Computed values

(Sr, Ge)-codoped w-AlN with Sr on 4.17% and Ge on 4.17% of cation sites, stress-free, one quasi-random Al44Sr2Ge2N48 cell, lowest unconstrained path found for polarization reversal in 48 formula units by HSE06 on r²SCAN+rVV10 geometries (remark: not checked against measurements) -> switching barrier 83.4 meV per formula unit
polar orthorhombic (Pca21) ZrO2 with Sr on 6.25% of the cation sites and compensating vacancies on 3.12% of the O sites, (111) film at 0% biaxial strain, one quasi-random Zr30Sr2O62 cell, uniform polarization reversal with oxygen crossing the cation planes, through Pbcm by DFT (r2SCAN) (remark: not checked against measurements) -> switching barrier 128.5 meV per formula unit, energy of the reversed state relative to the start, with the dopants left in place 0.1 meV per formula unit, spontaneous polarization (half the charge switched along c) 63.5 μC/cm²
(Mg, Si)-codoped w-AlN with Mg on 16.7% and Si on 16.7% of cation sites, (0001) film at +2% biaxial strain, one quasi-random Al32Mg8Si8N48 cell, lowest unconstrained path found for polarization reversal in 48 formula units by r²SCAN+rVV10 (remark: not checked against measurements) -> switching barrier 79.6 meV per formula unit
wurtzite-phase Al<sub>0.75</sub>Sc<sub>0.25</sub>N in which 2.08% of the anions are replaced by carbon and 2.08% by oxygen, stress-free, one quasi-random Al36Sc12CN46O cell, lowest unconstrained path found for polarization reversal in 48 formula units by DFT (r2SCAN) (remark: not checked against measurements) -> switching barrier 66.9 meV per formula unit
polar orthorhombic (Pca21) HfO2 with La on 3.12% of the cation sites and H on 1.56% of the anion sites, stress-free, one quasi-random Hf31LaO63H cell, uniform polarization reversal through the tetragonal structure by DFT (r2SCAN) (remark: not checked against measurements) -> switching barrier 85.0 meV per formula unit, energy of the reversed state relative to the start, with the dopants left in place 12.7 meV per formula unit, spontaneous polarization (half the charge switched along c) 49.6 μC/cm²
wurtzite AlN with 33.3% Y on the cation sublattice, (0001) film at +1% biaxial strain, one quasi-random Al32Y16N48 cell, uniform polarization reversal through the layered hexagonal structure by r²SCAN+rVV10 (remark: not checked against measurements) -> switching barrier 282.2 meV per formula unit, energy of the reversed state relative to the start, with the dopants left in place 0.8 meV per formula unit
wurtzite AlN with Ca on 16.7% of the cation sites and Si on 16.7% of the cation sites, (0001) film at -2% biaxial strain, one quasi-random Al32Ca8Si8N48 cell, uniform polarization reversal through the layered hexagonal structure by r²SCAN+rVV10 (remark: not checked against measurements) -> switching barrier 585.6 meV per formula unit, energy of the reversed state relative to the start, with the dopants left in place -10.5 meV per formula unit, spontaneous polarization (half the charge switched along c) 136.7 μC/cm²
wurtzite AlN with B on 8.33% of the cation sites and La on 8.33% of the cation sites, stress-free, one quasi-random Al40B4La4N48 cell, lowest unconstrained path found for polarization reversal in 48 formula units by DFT (LDA) (remark: not checked against measurements) -> switching barrier 53.7 meV per formula unit
polar orthorhombic (Pca21) Hf0.25Zr0.75O2 with Y on 12.5% of the cation sites and compensating vacancies on 3.12% of the O sites, stress-free, one quasi-random Zr21Hf7Y4O62 cell, uniform polarization reversal through the tetragonal structure by DFT (LDA) (remark: not checked against measurements; a more distorted form of the stress-free polar phase is lower) -> switching barrier 12.1 meV per formula unit, energy of the reversed state relative to the start, with the dopants left in place -8.4 meV per formula unit, spontaneous polarization (half the charge switched along c) 40.0 μC/cm²
Pca2₁ HfO<sub>2</sub> with 6.25% Ca on cation sites, compensated by vacancies on 3.12% of O sites, (111) film at 0% biaxial strain, one quasi-random Hf30Ca2O62 cell, uniform polarization reversal through the tetragonal structure by DFT (LDA) (remark: not checked against measurements; the tetragonal structure is distorted) -> switching barrier 54.4 meV per formula unit, energy of the reversed state relative to the start, with the dopants left in place 39.0 meV per formula unit, spontaneous polarization (half the charge switched along c) 47.3 μC/cm²
wurtzite Al0.75Sc0.25N with Ca on 2.08% of the cation sites and Si on 2.08% of the cation sites, stress-free, one quasi-random Al34Sc12SiCaN48 cell, lowest unconstrained path found for polarization reversal in 48 formula units by HSE06 on r²SCAN+rVV10 geometries (remark: not checked against measurements) -> switching barrier 69.6 meV per formula unit
Pca2₁ Hf<sub>0.5</sub>Zr<sub>0.5</sub>O<sub>2</sub> with 3.12% Zn on cation sites, compensated by vacancies on 1.56% of O sites, (111) film at -2% biaxial strain, one quasi-random Zr16Hf15ZnO63 cell, uniform polarization reversal through the tetragonal structure by DFT (r2SCAN) (remark: not checked against measurements; the tetragonal structure is distorted) -> switching barrier 44.1 meV per formula unit, energy of the reversed state relative to the start, with the dopants left in place 13.4 meV per formula unit, spontaneous polarization (half the charge switched along c) 50.7 μC/cm²
Pca2₁ HfO<sub>2</sub> with 6.25% Gd on cation sites, compensated by vacancies on 1.56% of O sites, (001) film at -1% biaxial strain, one quasi-random Hf30Gd2O63 cell, lowest unconstrained path found for polarization reversal in 32 formula units by HSE06 on r²SCAN+rVV10 geometries (remark: not checked against measurements; the path passes a structure below both polar states) -> switching barrier 33.2 meV per formula unit
Zn<sub>0.67</sub>Mg<sub>0.33</sub>O (wurtzite), Sc content 4.17% of cation sites, compensating cation vacancies 2.08% of cation sites, stress-free, one quasi-random Zn29Mg16Sc2O48 cell, uniform polarization reversal through the layered hexagonal structure by DFT (LDA) (remark: not checked against measurements) -> switching barrier 28.8 meV per formula unit, energy of the reversed state relative to the start, with the dopants left in place 0.4 meV per formula unit
polar orthorhombic (Pca21) Hf<sub>0.5</sub>Zr<sub>0.5</sub>O<sub>2</sub> with Sr on 3.12% of the cation sites and Ta on 6.25% of the cation sites, stress-free, one quasi-random Zr15Hf14Ta2SrO64 cell, uniform polarization reversal through the tetragonal structure by HSE06 on r²SCAN+rVV10 geometries (remark: not checked against measurements) -> switching barrier 48.9 meV per formula unit
wurtzite AlN co-doped with 12.5% Mg and 12.5% Zr on the cation sublattice, with the dopants forming complete columns along the c axis, stress-free, Al36Mg6Zr6N48 cell, lowest unconstrained path found for polarization reversal in 48 formula units by DFT (LDA) (remark: not checked against measurements) -> switching barrier 71.0 meV per formula unit
wurtzite AlN co-doped with 25% Mg and 25% Hf on the cation sublattice, with the dopants forming complete columns along the c axis, stress-free, Al24Mg12Hf12N48 cell, lowest unconstrained path found for polarization reversal in 48 formula units by r²SCAN+rVV10 (remark: not checked against measurements) -> switching barrier 43.6 meV per formula unit
Pca2₁ ZrO<sub>2</sub> with 3.12% Zn on cation sites, compensated by vacancies on 1.56% of O sites, (001) film at -2% biaxial strain, one quasi-random Zr31ZnO63 cell, lowest unconstrained path found for polarization reversal in 32 formula units by HSE06 on r²SCAN+rVV10 geometries (remark: not checked against measurements; the path passes a structure below both polar states) -> switching barrier 29.9 meV per formula unit
(Ca, Zr)-codoped w-GaN with Ca on 16.7% and Zr on 16.7% of cation sites, (0001) film at +2% biaxial strain, one quasi-random Ga32Ca8Zr8N48 cell, uniform polarization reversal through the layered hexagonal structure by DFT (r2SCAN) (remark: not checked against measurements) -> switching barrier 250.3 meV per formula unit, energy of the reversed state relative to the start, with the dopants left in place -2.1 meV per formula unit, spontaneous polarization (half the charge switched along c) 103.1 μC/cm²
wurtzite Al0.67Sc0.33N with Hf on 8.33% of the cation sites and C on 8.33% of the anion sites, stress-free, one quasi-random Al28Sc16Hf4C4N44 cell, uniform polarization reversal through the layered hexagonal structure by DFT (r2SCAN) (remark: not checked against measurements) -> switching barrier 79.3 meV per formula unit, energy of the reversed state relative to the start, with the dopants left in place 15.6 meV per formula unit, spontaneous polarization (half the charge switched along c) 94.6 μC/cm²
polar orthorhombic (Pca21) HfO2 with Sr on 6.25% of the cation sites and Mo on 6.25% of the cation sites, stress-free, one quasi-random Hf28Sr2Mo2O64 cell, lowest unconstrained path found for polarization reversal in 32 formula units by HSE06 on r²SCAN+rVV10 geometries (remark: not checked against measurements; the saddle is unconfirmed) -> switching barrier 1.8 meV per formula unit
polar orthorhombic (Pca21) Hf<sub>0.5</sub>Zr<sub>0.5</sub>O<sub>2</sub> with Y on 3.12% of the cation sites and F on 1.56% of the anion sites, stress-free, one quasi-random Zr16Hf15YO63F cell, uniform polarization reversal with oxygen crossing the cation planes, through Pbcm by HSE06 on r²SCAN+rVV10 geometries (remark: not checked against measurements) -> switching barrier 176.8 meV per formula unit
polar Pca2₁ phase of ZrO<sub>2</sub> with 12.5 cat.% Ti, (111) film at -2% biaxial strain, one quasi-random Zr28Ti4O64 cell, uniform polarization reversal with oxygen crossing the cation planes, through Pbcm by DFT-PBEsol (remark: not checked against measurements) -> switching barrier 88.2 meV per formula unit, energy of the reversed state relative to the start, with the dopants left in place -4.4 meV per formula unit, spontaneous polarization (half the charge switched along c) 65.6 μC/cm²
(Na, Al)-codoped w-ZnO with Na on 25% and Al on 25% of cation sites, stress-free, one quasi-random Zn24Na12Al12O48 cell, lowest unconstrained path found for polarization reversal in 48 formula units by r²SCAN+rVV10 (remark: not checked against measurements) -> switching barrier 23.8 meV per formula unit